amorphous Si3N4 with 4.3 NH2 and 4.3 NH per nm², MoCl5 adsorbed on a full inhibitor layer of methanesulfonic acid (bound by MeSO3H + NH2* → CH3SO3* + NH3; 3.4 per nm²), less one molecule per cell,, 1.16 nm² cell, gas at 10 Pa | transition-state theory on r2SCAN+rVV10 (remark: not checked against measurements; one patch of a glass that a learned potential made; the slab has a lower form; with estimated vibrations) | log10 of the equilibrium fractional coverage of the molecular (non-dissociated) precursor state at 400 °C, ignoring its reactions: -6.6
bare W(110) surface, SiH3(NSi2H6) adsorbed on a full inhibitor layer of (dimethylamino)trimethylsilane (bound by SiMe3(NMe2) → SiC5H14N* + ½ H2; 2.0 per nm²), less one molecule per cell,, A = 1.48 nm², P = 10 Pa | transition-state theory on r2SCAN+rVV10 (remark: not checked against measurements; with estimated vibrations) | log10 of the equilibrium fractional coverage of the molecular (non-dissociated) precursor state at 250 °C, ignoring its reactions: 0.0
a-SiO₂ with a surface OH coverage of 4.1 per nm², bis(cyclopentadienyl)dihydridomolybdenum adsorbed, A = 1.45 nm², P = 10 Pa | transition-state theory on HSE06-D3(BJ)//r2SCAN+rVV10 (remark: not checked against measurements; one patch of a glass that a learned potential made; the slab has a lower form) | log10 of the equilibrium fractional coverage of the molecular (non-dissociated) precursor state at 250 °C, ignoring its reactions: -1.2
bare Ru(0001) surface, bis(ethylcyclopentadienyl)ruthenium adsorbed on a full inhibitor layer of butanal (bound by butanal → C4H7O* + ½ H2; 3.8 per nm²), A = 1.57 nm², P = 10 Pa | transition-state theory on rev-vdW-DF2//r2SCAN+rVV10 (remark: not checked against measurements; with estimated vibrations) | log10 of the equilibrium fractional coverage of the molecular (non-dissociated) precursor state at 250 °C, ignoring its reactions: -8.4
TiN(111), with a full layer of F in the places of the next N, Mo(CO)6 adsorbed, 0.93 nm² cell, gas at 10 Pa | transition-state theory on optB88-vdW//r2SCAN+rVV10 (remark: not checked against measurements) | log10 of the equilibrium fractional coverage of the molecular (non-dissociated) precursor state at 250 °C, ignoring its reactions: -8.8
bare Mo(110) surface, triethylaluminium adsorbed on a full inhibitor layer of aniline (bound by aniline → C6H6N* + ½ H2; 2.6 per nm²), less one molecule per cell,, A = 1.54 nm², P = 10 Pa | transition-state theory on rev-vdW-DF2//r2SCAN+rVV10 (remark: not checked against measurements; with estimated vibrations) | log10 of the equilibrium fractional coverage of the molecular (non-dissociated) precursor state at 250 °C, ignoring its reactions: 0.0
amorphous Al2O3 with 7.2 OH per nm², MoCl5 adsorbed on a full inhibitor layer of HCOOH (bound by HCOOH + OH* → CHO2* + H2O; 4.5 per nm²), less one molecule per cell,, 1.11 nm² cell, gas at 10 Pa | transition-state theory on r2SCAN+rVV10 (remark: not checked against measurements; one patch of a glass that a learned potential made; the slab has a lower form; with estimated vibrations) | log10 of the equilibrium fractional coverage of the molecular (non-dissociated) precursor state at 400 °C, ignoring its reactions: -2.1
a-HfO₂ with a surface OH coverage of 6.7 per nm², dimethylbis(methylcyclopentadienyl)hafnium adsorbed, A = 1.19 nm², P = 10 Pa | transition-state theory on ωB97M-V//r2SCAN+rVV10 (remark: not checked against measurements; crowded by its periodic images; one patch of a glass that a learned potential made) | log10 of the equilibrium fractional coverage of the molecular (non-dissociated) precursor state at 250 °C, ignoring its reactions: -0.3
bare Cu(111), (cyclopentadienyl)tris(dimethylamido)hafnium adsorbed on a full inhibitor layer of 1,3-dimethylimidazol-2-ylidene (bound by IMe → C5H7N2* + ½ H2; 3.4 per nm²), less one molecule per cell,, 1.48 nm² cell, gas at 10 Pa | transition-state theory on r2SCAN+rVV10 (remark: not checked against measurements; with estimated vibrations) | log10 of the equilibrium fractional coverage of the molecular (non-dissociated) precursor state at 250 °C, ignoring its reactions: -6.6